Calculated properties

tetragonal Ta<sub>5</sub>Cu<sub>4</sub>Ge<sub>4</sub> (1 0 1) surface (I4/m), 6.9 Å film by r2SCAN -> mean distance to the nearest neighbour 2.476 Å, distance between the film's outermost nuclei 5.542 Å, shortest distance between two atoms 2.296 Å
monoclinic SrCa<sub>2</sub>Cu<sub>9</sub> (C2/m) by PBEsol (remark: doubtful: it relaxed to a cell whose proportions differ from the given one's by over 8%) -> elastic constant C33 145.4 GPa, elastic constant C44 34.63 GPa, Poisson's ratio (Hill average) 0.351, longitudinal speed of sound in a polycrystal 4.320 km/s, transverse speed of sound in a polycrystal 2.071 km/s, elastic Debye temperature 275.6 K
SrIr2SnSb (P4/nmm), (100) surface, 8.8 Å film by PBEsol -> work function 3.85 eV
tetragonal FeIr<sub>3</sub>Ga<sub>2</sub> (1 0 1) surface (P4/mmm), 5.7 Å film by HSE06 -> work function 4.51 eV
orthorhombic IrPTe (Pmn2<sub>1</sub>) by SOGGA -> volume 18.7 Å³/atom
trigonal NiSiP<sub>2</sub> (P3m1), Sb at the Si position, 1 in 9 by v2-sregTM -> density of states within about 0.4 eV of the Fermi level 0.371 states/eV per atom
trigonal Hf<sub>5</sub>S<sub>3</sub>Se<sub>5</sub>Te<sub>2</sub> (P3m1) by TM -> density of states within about 0.4 eV of the Fermi level 0.231 states/eV per atom
Mg4HgSeTe4 (I-4) by PET-OMat-S+D3(BJ) (machine-learned potential) -> volume 31.8 Å³/atom
tetragonal Ti<sub>2</sub>WNi (1 1 0) surface (P4/mmm), 8.8 Å film by HSE06 -> work function 4.41 eV
tetragonal RuCoNiAl<sub>3</sub> (P4mm), Si at the Al position (next to 6 Al, 4 Co and 4 Ni), 1 in 12 by GAM -> density of states within about 0.4 eV of the Fermi level 0.472 states/eV per atom, spin polarisation near the Fermi level 1.42 %, net spin moment of the cell 1.105 μB, largest spin moment on one atom 0.389 μB
RuNiCuAl3 (P3m1), neutral Ni-on-Ru antisite, 36-atom cell by MN15-L -> density of states within about 0.4 eV of the Fermi level 0.390 states/eV per atom
monoclinic PbMn<sub>2</sub>Br<sub>6</sub> (C2/m), freestanding sheet, 1 layer by TASK (remark: doubtful) -> hole mass (harmonic mean over directions) 0.996 m_e
rhombohedral Nb<sub>6</sub>Cr<sub>7</sub> (10-11) surface (R-3m), 12.5 Å film by HISS -> density of states within about 0.2 eV of the Fermi level 0.609 states/eV per atom
LiLa2SbO6 (P21/c), (010) surface, 5.7 Å film by optPBE-vdW -> ionization potential 5.55 eV
alpha-BaCu<sub>2</sub>S<sub>2</sub> (0 0 1) surface, 15.3 Å film by LDA -> ionization potential 3.08 eV
triclinic Ge<sub>10</sub>Si<sub>5</sub>C (P1), neutral missing Si atom (site 1 of 5), 32-atom cell by HISS (remark: doubtful: the average over energy may be far from the value at the Fermi level itself, and can even change the other way) -> density of states within about 0.4 eV of the Fermi level 0.052 states/eV per atom